DFT results

O_S point defect in suspended monolayer 2H-MoS$_{2}$
functional: dielectric-dependent range-separated hybrid r2SCAN
most stable charge state for E$_{F}$ at midgap: 0.00 e
one and only stable charge state: 0.00 e

vacancy of S beside a vacancy of S across the layer in free-standing monolayer 2H-WS2
functional: rev-vdW-DF2
most stable charge state for E$_{F}$ at midgap: 0.00 e

Sn on N's site in free-standing monolayer h-BN
functional: HSE06
most stable charge state for E$_{F}$ at midgap: 0.00 e
maximum stable charge state: 1 e
lowest accessible stable charge state q: -1 e

W_Se point defect in suspended monolayer 2H-WSe$_{2}$
functional: r2SCAN+rVV10
most stable charge state for E$_{F}$ at midgap: 0.00 e